Computed values

SiC (No. 216), substitutional B on the C site at the Si core of the Lomer edge dislocation, Burgers vector 1/2⟨110⟩, line along ⟨110⟩, glide plane (001), core structure: 5/7 ring, one defect per 12.3 Å of line by HSE06 on r2SCAN geometries (remark: the same calculation in r2SCAN missed its lab check in Si; the crystal between the cell's cores is strongly sheared) => segregation energy to the dislocation with E_F at VBM + 0.34 eV, sign chosen so that positive means attraction 2.10 eV, segregation energy to the dislocation with E_F at VBM + 2.18 eV, sign chosen so that positive means attraction 1.67 eV